Simulation summary

At the PBE level, InScYN3 (P3m1) (under +3.6% shear between [11-20] and [0001]) shows an E_strain of 4.163 meV per atom and a shear stress σ_s of 2.820 GPa.